According to rev-vdW-DF2 on r²SCAN+rVV10 geometries, one triplet O2 molecule in bond-switch-generated a-SiO2 of normal density (at the critical doorway of a single cell, a ring made of 10 Si and 10 O, centred 2.62 Å from the nearest atom in the unperturbed glass structure, O–O closest approach of 2.64 Å) (remark: the same calculation in r2SCAN+rVV10 missed its lab check on average over such films; the glass is a bond-switching model; the search can miss sites where the gas takes an electron or reacts) has a gas permeation barrier, taken as the maximum insertion energy along the easiest path through the glass with respect to the free gas of 0.23 eV and a diffusion energy barrier ΔE_diff (top of the easiest pathway through the glass, with the lowest-energy site as zero) of 0.50 eV.

At the RPBE//rev-vdW-DF2 level, the elementary step HCOOH* → CHOH* + O* on Mo(110) precovered with 2.3 cyclopentadienyl groups per nm² (surface cell area 1.75 nm²) (remark: the barrier may be too high, as the path starts above the reactants' lowest state) shows an Ea from the adsorbed reactant of 0.36 eV and a reverse reaction barrier with respect to separately adsorbed products of 1.47 eV.

According to r²SCAN+rVV10, a 6-atom Ag cluster on Ru(0001), with a full layer of H in fcc hollows (most favorable lying-down configuration) has a minimum Ag-Ag interatomic distance in the cluster of 2.75 Å, a nearest-neighbor distance to a surface H atom of 2.07 Å, a net atomic charge summed over the cluster, Bader method of 0.74 e, a Hirshfeld-partitioned net spin moment on the supported cluster of 0.0 Bohr magnetons and an adhesion energy relative to the free cluster frozen in its supported geometry (positive = bound) of 6.09 eV.

According to ωB97M-V//PBE0-D3(BJ), gaseous MoOI4 (remark: spin-contaminated) has a ground-state spin multiplicity of 1.

At the DFT-PBEsol level, polar orthorhombic (Pca21) Hf0.5Zr0.5O2 with Ga on 6.25% of the cation sites and compensating vacancies on 1.56% of the O sites ((111) film at 0% biaxial strain, one quasi-random Hf15Zr15Ga2O63 cell, uniform polarization reversal through the tetragonal structure) (remark: the same calculation in r2SCAN+rVV10 missed its lab check; the tetragonal structure is distorted; real films switch at far lower fields) shows an intrinsic switching field from the maximum slope of the energy path, forward of 7.9 MV/cm and an intrinsic coercive field from the maximum slope of the switching path, backward of 4.7 MV/cm.

According to r²SCAN+rVV10, the reaction Al* + 3 F* + 2 Ga(NMe2)3(g) → Al vacancy + AlF(NMe2)2(g) + 2 GaF(NMe2)2(g) at a top Al atom (originally bonded to 3 O and 3 F) on fluorinated (0001)-oriented alpha-phase Al2O3, fluorine areal density 15.3×10¹⁴ cm⁻² (1.37 nm² surface cell) (remark: this method missed its lab check on which materials etch) has an overall reaction energy, normalized per atom removed of 5.40 eV.

According to r²SCAN on r²SCAN+rVV10 geometries, a surface O atom (bonded to 2 H and Zr; donating an H bond to S; 0.5 Å above the adsorbate-free surface's top heavy atom) beside reacted BuSH (split into C4H9S (on Zr) and H (on O)) on hydroxylated monoclinic ZrO2(-111), with 4.5 bridging OH per nm² (coverage 0.75 per nm²) (remark: other products may be lower) has a ground-state Bader charge of O of -1.30 e and an atoms-in-molecules (AIM) charge on O with the core vacancy present and its charge counted of -0.83 e.

According to r²SCAN with a full core hole, an O atom (of a hydroxyl; neighbours Ga at 2.05 Å (which has 5 O), Zn at 2.12 Å (5 O), In at 2.22 Å (5 O); H at 0.984 Å; 0.98 Å from the defect) at interstitial H (charge +1; as a hydroxyl; nearest metals Zn at 2.6 Å, Ga at 2.7 Å, Zn at 2.8 Å, Zn at 2.8 Å and In at 2.9 Å) in amorphous indium gallium zinc oxide with an atomic ratio of In:Ga:Zn = 5:1:6 (spectral broadening 1 eV, measured ZnO peak used as the energy calibration standard) (remark: such values missed their lab check; a learned potential made the glass) has a photon energy at which the O K-edge absorption cross section first reaches 0.25 Mb of 533.66 eV, a center of mass of the O K-edge XAS spectrum between 528 and 548 eV of 539.46 eV, a position of the 1st of 3 absorption peaks at the O K edge of 536.5 eV, a hν at the 2nd of 3 O K-edge absorption maxima of 538.3 eV and an oxygen K-edge NEXAFS peak position (3rd peak out of 3) of 544.2 eV.